First-principles data

When an O atom (bonded to 1 In, 1 Ga and 2 Zn; 2.96 Å from the defect) at interstitial H (charge +1; as a hydroxyl; nearest metals Zn at 2.4 Å, Zn at 2.5 Å, Zn at 2.5 Å, In at 2.7 Å and Ga at 2.9 Å) in InGaZnO4 in the amorphous phase is calculated with LAK on r2SCAN geometries (remark: such values missed their lab check; a learned potential made the glass), the quadrupole coupling C_Q of ¹⁷O is 3.06 MHz.